Simulation summary

Calculations on the Ge$_{1-x}$Sn$_{x}$ (x = 0.125)–Si$_{1-x}$Ge$_{x}$ (x = 0.625) heterointerface, strained to Ge (001) with HSE06 with spin–orbit coupling (remark: the electron barrier from the first layer into the second missed its lab check) yield a conduction band offset (Si$_{0.375}$Ge$_{0.625}$ relative to Ge$_{0.875}$Sn$_{0.125}$) of -0.169 eV and a theoretical band gap of Ge$_{0.875}$Sn$_{0.125}$ of 0.461 eV.
Calculations on Al0.125Ga0.875P0.625Sb0.375/In0.875Ga0.125P on InP(001) with HSE06 with spin–orbit coupling (remark: the electron barrier from the first layer into the second and hole barrier from the first layer into the second missed their lab checks) yield a conduction band offset (In$_{0.875}$Ga$_{0.125}$P relative to Al$_{0.125}$Ga$_{0.875}$P$_{0.625}$Sb$_{0.375}$) of -0.368 eV.
With HSE06 with spin–orbit coupling, we obtain for the In$_{x}$Al$_{1-x}$P (x = 0.5625)–InP heterointerface, strained to InP (001) a conduction band offset (InP relative to In$_{0.5625}$Al$_{0.4375}$P) of -0.473 eV.
With HSE06 with spin–orbit coupling, we obtain for the In$_{0.3125}$Al$_{0.4375}$Ga$_{0.25}$As$_{0.1875}$P$_{0.8125}$–AlAs$_{1-x}$P$_{x}$ (x = 0.125) heterointerface, strained to GaAs (001) a conduction band offset (AlAs$_{0.875}$P$_{0.125}$ relative to In$_{0.3125}$Al$_{0.4375}$Ga$_{0.25}$As$_{0.1875}$P$_{0.8125}$) of -0.150 eV.
With HSE06 with spin–orbit coupling, we obtain for the In$_{0.3125}$Ga$_{0.6875}$As$_{0.25}$P$_{0.75}$–In$_{x}$Ga$_{1-x}$P (x = 0.3125) heterointerface, strained to GaAs$_{0.25}$P$_{0.75}$ (110) a conduction band offset (In$_{0.3125}$Ga$_{0.6875}$P relative to In$_{0.3125}$Ga$_{0.6875}$As$_{0.25}$P$_{0.75}$) of 0.086 eV.
Calculations on the In$_{0.625}$Al$_{0.375}$As$_{0.4375}$P$_{0.5625}$–In$_{0.3125}$Al$_{0.6875}$As$_{0.3125}$P$_{0.6875}$ heterointerface, strained to GaAs (110) with HSE06 with spin–orbit coupling yield a conduction band offset (In$_{0.3125}$Al$_{0.6875}$As$_{0.3125}$P$_{0.6875}$ relative to In$_{0.625}$Al$_{0.375}$As$_{0.4375}$P$_{0.5625}$) of 0.029 eV.
Calculations on the In$_{0.4375}$Al$_{0.5625}$As$_{0.0625}$P$_{0.9375}$–In$_{0.0625}$Al$_{0.875}$Ga$_{0.0625}$As heterointerface, strained to GaAs (001) with HSE06 with spin–orbit coupling yield a conduction band offset (In$_{0.0625}$Al$_{0.875}$Ga$_{0.0625}$As relative to In$_{0.4375}$Al$_{0.5625}$As$_{0.0625}$P$_{0.9375}$) of 0.004 eV.
With HSE06 with spin–orbit coupling, we obtain for the In$_{0.4375}$Al$_{0.5}$Ga$_{0.0625}$P–AlAs$_{1-x}$P$_{x}$ (x = 0.375) heterointerface, strained to GaAs (110) a conduction band offset (AlAs$_{0.625}$P$_{0.375}$ relative to In$_{0.4375}$Al$_{0.5}$Ga$_{0.0625}$P) of -0.179 eV.